Task: estimate the HSE06 + spin-orbit coupling result for holes in Ba3Ta2S8 (space group P2/m).
Answer: thermopower at 900 K for a doping level of 1e+18 cm⁻³ 646 uV/K, thermopower at 900 K for a doping level of 1e+19 cm⁻³ 450 uV/K, thermopower at 900 K for a doping level of 1e+20 cm⁻³ 259 uV/K and thermopower at 900 K for a doping level of 1e+21 cm⁻³ 118 uV/K

Task: estimate the r²SCAN + spin-orbit coupling result for holes in Ni2In-type CaF2.
Answer: thermopower at 900 K for a doping level of 1e+18 cm⁻³ 839 uV/K, thermopower at 900 K for a doping level of 1e+19 cm⁻³ 641 uV/K, thermopower at 900 K for a doping level of 1e+20 cm⁻³ 443 uV/K and thermopower at 900 K for a doping level of 1e+21 cm⁻³ 251 uV/K

Q: What does r²SCAN + spin-orbit coupling give for holes in CsYZnSe3 (space group Cmcm)?
A: The thermopower at 900 K for a doping level of 1e+18 cm⁻³ is 667 uV/K, the thermopower at 900 K for a doping level of 1e+19 cm⁻³ is 469 uV/K, the thermopower at 900 K for a doping level of 1e+20 cm⁻³ is 276 uV/K and the thermopower at 900 K for a doping level of 1e+21 cm⁻³ is 116 uV/K.

Task: estimate the r²SCAN + spin-orbit coupling result for electron carriers in Cu2CdSnTe3Se (space group Cm) (remark: The undoped crystal's own electrons and holes change the coefficient by 10 μV/K or more up to 10¹⁹ per cm³ at 300 K, up to 10¹⁹ at 600 K and up to 10²⁰ at 900 K, and the second set's often at heavier doping and lower temperature too. Those values hang on the gap, and on giving electrons and holes the same relaxation time. r2SCAN usually makes a gap too narrow. HSE06 gives these bands a gap of 0.51 eV).
Answer: thermopower at 900 K for a doping level of 1e+18 cm⁻³ -49 uV/K, thermopower at 900 K for a doping level of 1e+19 cm⁻³ -70 uV/K and thermopower at 900 K for a doping level of 1e+20 cm⁻³ -125 uV/K